Calculated properties

r2SCAN+rVV10 gives a single carbon atom on a pristine suspended single-layer 1H-WS$_{2}$ membrane (translocation transition state) (remark: the top is a crossing of two spin states, not a saddle) a sheet distortion energy ΔE$_{dist}$ of 0.23 eV, a net spin moment of 0.00 μ_B, a largest antiparallel atomic moment, magnitude in the PAW sphere of 0.15 μ_B and a m$_{max}$ in the PAW sphere of 0.16 μ_B.